RbInO2 (R-3m) / HSE06 hybrid DFT / magnetic moment: 0.00 μB/atom
tetragonal In1 Pt1 Sc2 (#123) / r2SCAN meta-GGA / magnetic moment: 0.00 μB/atom
trigonal N1 Na1 S25 Ta4 Ti6 V3 (#143) / r2SCAN meta-GGA (remark: the magnetic order is undecided) / magnetic moment: 0.07 μB/atom
monoclinic B1 N2 O3 P1 Th1 (#14) / r2SCAN meta-GGA / magnetic moment: 0.00 μB/atom
orthorhombic Al1 Lu2 Ru1 (#38) / r2SCAN meta-GGA / magnetic moment: 0.00 μB/atom
monoclinic B8 F4 O13 Sr3 (#8) / r2SCAN meta-GGA / magnetic moment: 0.00 μB/atom
rhombohedral Al1 Cu1 Ni3 Si3 (#146) / r2SCAN meta-GGA / magnetic moment: 0.00 μB/atom
cubic Bi12 O20 Ru1 (#197) / r2SCAN meta-GGA / magnetic moment: 0.00 μB/atom
rhombohedral Mg6 Ni13 Rh3 Si7 (#160) / r2SCAN meta-GGA / magnetic moment: 0.00 μB/atom
rhombohedral C7 Cs4 Hf10 O14 Zr4 (#146) / r2SCAN meta-GGA / magnetic moment: 0.00 μB/atom
Lu2Si2O7 (P43212) / r2SCAN meta-GGA / magnetic moment: 0.00 μB/atom
orthorhombic B12 Nb11 W1 (#44) / r2SCAN meta-GGA / magnetic moment: 0.00 μB/atom
hexagonal Hf1 N3 Sc2 (#194) / r2SCAN meta-GGA / magnetic moment: 0.08 μB/atom
triclinic Cs1 Hf4 N9 Ta2 (#2) / r2SCAN meta-GGA / magnetic moment: 0.00 μB/atom
trigonal As1 Hf16 Li32 N31 (#156) / r2SCAN meta-GGA / magnetic moment: 0.00 μB/atom
rhombohedral C8 Ca1 O8 Sc2 Zr10 (#166) / r2SCAN meta-GGA / magnetic moment: 0.00 μB/atom